PdPt7Si4 (space group #121) by HSE06 hybrid DFT → volume 15.3 Å³/atom